Computed values

Formula & System & Theory & Nearest-neighbour V–N distance, charge state +2 [angstrom] & Δr(V) from the lattice site, q = +2 [angstrom] & Nearest-neighbour V–N distance, charge state +1 [angstrom] & Δr(V) from the lattice site, q = +1 [angstrom] & Nearest-neighbour V–N distance, charge state 0 [angstrom] & Δr(V) from the lattice site, q = 0 [angstrom] \\
\hline
hexagonal gallium nitride & vanadium atom occupying a Ga lattice site & HSE06 hybrid DFT & 1.81 & 0.02 & 1.88 & 0.04 & 1.96 & 0.04 \\